With HSE06 (partly with r2SCAN force constants) + T-matrix and Boltzmann transport, we obtain for K$_\text{Si}$ in 4H-silicon carbide (space group P6$_{3}$mc, hexagonal) (+1 charge state with 2 unpaired electrons, at the Si k site of the 4H polytype, orientationally averaged, excluding scattering by free carriers) (remark: the same calculation in r2SCAN missed its lab check on dopants that give free carriers; the defect's scattering is probably a little low; leaves out scattering by the defect's spin or reorientation; rough, as it's largely extrapolated to long waves; from a small supercell, whose images affect the defect strongly) a κ$_{ph}$ (T = 300 K, n$_{def}$ = 1 × 10²¹ cm⁻³) of 58.7 W/m-K. With r2SCAN + T-matrix and Boltzmann transport, we obtain for Ag$_\text{Ga}$ in indium gallium zinc oxide (space group R3m, rhombohedral) (ordered structure, neutral defects, concentration 1 × 10²⁰ cm⁻³, directionally averaged) (remark: this method missed its lab check; the real, disordered material conducts heat much less well) a κ$_{L}$ (300 K, defect mass perturbation only) of 23.4 W/m-K and a lattice thermal conductivity κ$_{L}$ at 300 K including only the force-constant perturbation of the defect of 20.2 W/m-K. Calculations on B$_\text{i}$ in gallium(III) nitride (defects of charge +1 at 1×10²⁰ cm⁻³, no scattering by free electrons or holes, mean over crystal directions) with HSE06 (partly with r2SCAN force constants) + T-matrix and Boltzmann transport (remark: the same calculation in r2SCAN missed its lab check on dopants that give free carriers; the defect's scattering is probably a little low) yield a lattice thermal conductivity (T = 300 K, boundary mean free path Λ$_{b}$ = 20 nm) of 16.0 W/m-K, a lattice thermal conductivity (T = 300 K, boundary mean free path Λ$_{b}$ = 100 nm) of 34.8 W/m-K and a lattice thermal conductivity (T = 300 K, boundary mean free path Λ$_{b}$ = 1000 nm) of 67.7 W/m-K.